First-principles data

Q: What does optB86b-vdW give for an Au-on-Ir substitution (Au_Ir) in L12 TiIr3 (1 in 24)?
A: The density of electronic states g(E) within roughly 0.4 eV on either side of the Fermi level is 0.700 states/eV per atom.

Task: estimate the HSE06 result for Ru5 V7 (Cmmm).
Answer: density of electronic states g(E) within roughly 0.4 eV on either side of the Fermi level 0.768 states/eV per atom

Q: What does rev-vdW-DF2 give for a neutral vanadium monovacancy (v_V) in Ir1 Rh2 V1 (P4/mmm) (32-atom cell)?
A: The density of electronic states g(E) within roughly 0.4 eV on either side of the Fermi level is 0.817 states/eV per atom.

Task: estimate the optB88-vdW result for Ag3 Cu2 In1 Sn2 (Pm).
Answer: density of electronic states g(E) within roughly 0.4 eV on either side of the Fermi level 0.322 states/eV per atom

Q: What does GGA-PBEsol give for a Sb-on-Ge substitution (Sb_Ge) in Cu2Sb-type MnAlGe (1 in 8)?
A: The density of electronic states g(E) within roughly 0.4 eV on either side of the Fermi level is 0.576 states/eV per atom, the spin polarization ratio near the Fermi energy is -43.47 %, the net spin magnetisation per cell is 13.12 Bohr magnetons and the largest single-site spin moment (m_max) is 1.844 Bohr magnetons.

Task: estimate the optB88-vdW result for an Al-on-Ge substitution (Al_Ge) (next to 6 Fe and 3 Ta) in Fe1 Ge1 Ta1 (P-62m) (16.7% Al) (remark: doubtful: the result may owe much to the strain of another method's geometry).
Answer: density of electronic states g(E) within roughly 0.4 eV on either side of the Fermi level 0.509 states/eV per atom and net spin magnetisation per cell 8.401 Bohr magnetons

Q: What does r²SCAN give for Au1 Zn1 Zr2 (I4/mmm)?
A: The density of electronic states g(E) within roughly 0.4 eV on either side of the Fermi level is 0.930 states/eV per atom.

Q: What does GGA-PBEsol give for Mn1 Ru2 Ta3 (P4/mmm)?
A: The density of electronic states g(E) within roughly 0.4 eV on either side of the Fermi level is 0.800 states/eV per atom.

Task: estimate the r²SCAN result for Al substituting for Ga in AgZnGa (P3m1) (1 in 9) (remark: doubtful).
Answer: density of electronic states g(E) within roughly 0.4 eV on either side of the Fermi level 0.329 states/eV per atom

Q: What does HSE06 give for a neutral Ti-on-Al antisite in TiAgAl2 (P4/mmm) (32-atom cell)?
A: The density of electronic states g(E) within roughly 0.4 eV on either side of the Fermi level is 0.381 states/eV per atom.

Q: What does optB86b-vdW give for a Cd-on-In substitution (Cd_In) (7-fold site) in In4 Pt3 (R-3m) (1 in 16)?
A: The density of electronic states g(E) within roughly 0.4 eV on either side of the Fermi level is 0.411 states/eV per atom.

Q: What does optB88-vdW give for B1 ScSe?
A: The density of electronic states g(E) within roughly 0.4 eV on either side of the Fermi level is 0.679 states/eV per atom.

Q: What does GGA-PBEsol give for a Li-on-Zn substitution (Li_Zn) in Ag1 Mg1 Zn1 (P-6m2) (1 in 12)?
A: The density of electronic states g(E) within roughly 0.4 eV on either side of the Fermi level is 0.274 states/eV per atom.

Task: estimate the HSEsol result for Ta6SnAu (Pm-3).
Answer: density of electronic states g(E) within roughly 0.4 eV on either side of the Fermi level 0.999 states/eV per atom and mixing enthalpy with respect to Pm-3n Ta3Sn and Pm-3n Ta3Au 42.91 meV/atom

Q: What does vdW-DF-C09 give for Mn substituting for Al in fluorite-type PtAl2 (Fm-3m) (1 in 16)?
A: The density of electronic states g(E) within roughly 0.4 eV on either side of the Fermi level is 0.423 states/eV per atom, the spin polarization ratio near the Fermi energy is -7.66 %, the net spin magnetisation per cell is 3.893 Bohr magnetons and the largest single-site spin moment (m_max) is 3.852 Bohr magnetons.

Q: What does WC give for In substituting for Mg in BaMgAg (Pnma) (1 in 8)?
A: The density of electronic states g(E) within roughly 0.4 eV on either side of the Fermi level is 0.655 states/eV per atom.

Q: What does r²SCAN give for a Cr-on-vanadium substitution (Cr_V) (next to 2 Ru and 6 V) in Ru1 V8 (I4/mmm) (1 in 24)?
A: The density of electronic states g(E) within roughly 0.4 eV on either side of the Fermi level is 1.153 states/eV per atom.

Q: What does LDA give for an Ir-on-Rh substitution (Ir_Rh) in F1 P1 Rh1 Sr1 (P4/nmm) (1 in 8)?
A: The density of electronic states g(E) within roughly 0.4 eV on either side of the Fermi level is 0.457 states/eV per atom.

Q: What does HSEsol give for a Li-on-Cu substitution (Li_Cu) in Cu1 Ga2 La1 Zn1 (I-4m2) (1 in 5)?
A: The density of electronic states g(E) within roughly 0.4 eV on either side of the Fermi level is 0.326 states/eV per atom.

Task: estimate the HSE06 result for Au substituting for Mg (site 2 of 2) in Mg4NiZn (Fmmm) (1 in 16).
Answer: density of electronic states g(E) within roughly 0.4 eV on either side of the Fermi level 0.330 states/eV per atom

Q: What does GGA-PBEsol give for Cl substituting for O in Y4O (Pm-3m) (1 in 8)?
A: The density of electronic states g(E) within roughly 0.4 eV on either side of the Fermi level is 1.131 states/eV per atom.

Q: What does r²SCAN give for a neutral Pd monovacancy (V_Pd) in Hf1 Pd2 Sr1 (P4/mmm) (32-atom cell)?
A: The density of electronic states g(E) within roughly 0.4 eV on either side of the Fermi level is 0.591 states/eV per atom.

Q: What does rVV10 give for a neutral Se vacancy (6-fold site) in Sn3Se4 (R-3m) (28-atom cell)?
A: The density of electronic states g(E) within roughly 0.4 eV on either side of the Fermi level is 0.491 states/eV per atom.

Task: estimate the HSE06 result for Ge2 Ni3 Si2 Zr1 (Pm).
Answer: density of electronic states g(E) within roughly 0.4 eV on either side of the Fermi level 0.282 states/eV per atom

Q: What does GGA-PBEsol give for a neutral Al monovacancy (V_Al) in Al3 Au2 Y1 (P6/mmm) (54-atom cell)?
A: The density of electronic states g(E) within roughly 0.4 eV on either side of the Fermi level is 0.307 states/eV per atom.

Q: What does GGA-PBEsol give for a neutral Co monovacancy (V_Co) in Co1 Rh1 Si2 Sr2 (P-4m2) (24-atom cell)?
A: The density of electronic states g(E) within roughly 0.4 eV on either side of the Fermi level is 0.630 states/eV per atom.

Task: estimate the GGA-PBEsol result for Ni4 Y1 Zn8 (C2/m).
Answer: density of electronic states g(E) within roughly 0.4 eV on either side of the Fermi level 0.521 states/eV per atom

Task: estimate the GGA-PBEsol result for the neutral La self-interstitial (La_i) in Ge1 In1 La4 (P21/m) (24-atom cell).
Answer: density of electronic states g(E) within roughly 0.4 eV on either side of the Fermi level 1.063 states/eV per atom

Task: estimate the vdW-DF-C09 result for Ca4MgAg5 (P4/mmm).
Answer: density of electronic states g(E) within roughly 0.4 eV on either side of the Fermi level 0.557 states/eV per atom

Task: estimate the GGA-PBEsol result for a Hf-on-Pb substitution (Hf_Pb) in O2 Pb1 (Pnma) (1 in 8) (remark: doubtful: the average over energy may be far from the value at the Fermi level itself, and can even change the other way).
Answer: density of electronic states g(E) within roughly 0.4 eV on either side of the Fermi level 0.437 states/eV per atom

Task: estimate the HSE06 result for As1 Te1 Y2 (C2/m).
Answer: density of electronic states g(E) within roughly 0.4 eV on either side of the Fermi level 0.320 states/eV per atom

Task: estimate the GGA-PBEsol result for a Co-on-Cr substitution (Co_Cr) (4-fold site) in Cr5 Cu1 Se8 (I-4m2) (1 in 10).
Answer: density of electronic states g(E) within roughly 0.4 eV on either side of the Fermi level 0.434 states/eV per atom, spin polarization ratio near the Fermi energy 28.53 %, net spin magnetisation per cell 27.66 Bohr magnetons and largest single-site spin moment (m_max) 3.232 Bohr magnetons